DFT results

At the r2SCAN level, Zr4SiC2 (Cmcm, #63) shows a G-modulus of 103 GPa and an E-modulus of 256 GPa.
At the r2SCAN level, TcAlSi (I4mm, #107) shows a G-modulus of 168 GPa and an E-modulus of 396 GPa.
According to r²SCAN+D4, Sb(TeO3)Cl (Pnma, #62) has a G-modulus of 12 GPa and an E-modulus of 32 GPa.
At the r²SCAN+rVV10 level, Li2Al2GeTe6 (C2) shows a G-modulus of 14 GPa and an E-modulus of 35 GPa.
According to r2SCAN, Sc3Ni13B2 (P6/mmm, #191) has a G-modulus of 89 GPa and an E-modulus of 229 GPa.
At the r²SCAN+rVV10 level, La4GaN5 (Cmc2_1, #36) shows a G-modulus of 46 GPa and an E-modulus of 119 GPa.
According to r2SCAN, CsSc2ZrTe2 (P4/mmm, #123) has a G-modulus of 29 GPa and an E-modulus of 72 GPa.
At the r²SCAN+rVV10 level, Ba2ZnSi3 (P6/mmm) shows a G-modulus of 46 GPa and an E-modulus of 109 GPa.
At the r2SCAN level, ScAu2In (Fm-3m) shows a G-modulus of 27 GPa and an E-modulus of 75 GPa.
According to r2SCAN, SrLa3Cr2Ru2O12 (P1) has a G-modulus of 68 GPa and an E-modulus of 182 GPa.
According to r2SCAN, Cu16SiB16S31 (P2) has a G-modulus of 65 GPa and an E-modulus of 165 GPa.
At the r2SCAN level, VNiPt2 (P4/mmm, #123) shows a G-modulus of 113 GPa and an E-modulus of 291 GPa.
At the PBEsol level, Ti9Pt7N2 (Pm-3m, #221) shows a G-modulus of 73 GPa and an E-modulus of 197 GPa.
According to r²SCAN+rVV10, Hg2SnSiAs4 (I-4, #82) has a G-modulus of 29 GPa and an E-modulus of 75 GPa.
At the r2SCAN level, MgPt2Ga (I4/mmm) shows a G-modulus of 65 GPa and an E-modulus of 173 GPa.
According to PBEsol, Th6N5F (C2/m) has a G-modulus of 83 GPa and an E-modulus of 216 GPa.
According to r²SCAN+rVV10, Pt2SiP2Se (Pca21) has a G-modulus of 106 GPa and an E-modulus of 264 GPa.
At the PBEsol level, Os2BeSi2 (I4/mmm) shows a G-modulus of 149 GPa and an E-modulus of 373 GPa.
According to r2SCAN, La3InO6 (Cmc2_1, #36) has a G-modulus of 45 GPa and an E-modulus of 121 GPa.
At the r2SCAN level, Li8NbO6 (P-1, #2) shows a G-modulus of 67 GPa and an E-modulus of 166 GPa.
According to r2SCAN, Ti7TaAu8 (P4mm) has a G-modulus of 71 GPa and an E-modulus of 186 GPa.
At the r2SCAN level, AcNb3O9 (P2_12_12_1, #19) shows a G-modulus of 76 GPa and an E-modulus of 197 GPa.
At the r²SCAN+U+rVV10 level, cupric dichromate (CuCr2O7) (P2_1, #4) shows a G-modulus of 17 GPa and an E-modulus of 40 GPa.
According to r2SCAN, MgNiPt5Au3 (C2/m, #12) has a G-modulus of 48 GPa and an E-modulus of 132 GPa.